## TiTaZnC [R3m, No. 160], (11-20) surface plane, 4.6 Å thick
r2SCAN results
surface energy: 2.5 J/m2

## Ba2SrMg3O6 [C2, No. 5]
WC results
remark: doubtful
hole mass (harmonic mean over directions): 3.089 m_e

## Zr2S [P-3m1], (11-20) surface, 10.6 Å film
r²SCAN+SOC results
surface energy: 1.8 J/m2

## Sc2FePt, (110) film, thickness ≈ 11 Å
r2SCAN results
spin polarisation near the Fermi level: -9.41 %
largest spin moment on one atom: 2.848 μB

## AgInSn [R3m]
PBEsol results
lowest optical phonon at the zone centre (negative if imaginary): 43.87 cm⁻¹

## Bi3SbSTe5 [Cm], neutral Bi-on-Te antisite (site 2 of 5), 30-atom cell
rVV10 results
mean outward shift of the defect site's first shell of neighbours: -0.024 Å
largest shift of a host atom: 0.093 Å

## SrAg2S2 [Fddd, No. 70], potassium incorporated on the strontium sublattice (K_Sr), substituted fraction x = 1/6
PET-OMat-S (machine-learned potential) results
substitution energy: 2.4 eV

## BaPdS6 [P-1]
HSE06 results
computed band gap: 1.9 eV